DFT results

compound; system; method; remark; result
monoclinic hafnia; nearest-neighbor F_{i}–H_{i} pair, charge -1, spin 1/2, about C1 symmetry, nucleus: Hf with 7 O at 2.04 to 2.25 Å, 5.67 Å from the atom with the most spin; DFT-HSE06; "hardly checked against measurements for such a metal; this charge is never the stable one; the orbital term is left out, and may be large; the isotropic part lacks core polarization"; "A_iso(¹⁷⁷Hf) 15.3 MHz; ¹⁷⁷Hf anisotropic hyperfine parameter b (A∥ = a + 2b) -0.34 MHz"
reaction Al(C2H5)2(Cp)* → Al(C2H5)(Cp)* + C2H5* on Al/Sc-terminated Al3Sc(111); -; harmonic transition-state theory on RPBE//rev-vdW-DF2; the reactant is unbound in this method, so this means little; "lg(k_fwd/s⁻¹) at 200 °C 10.9; lg(k_fwd/s⁻¹) at 300 °C 11.3; lg(k_fwd/s⁻¹) at 400 °C 11.6"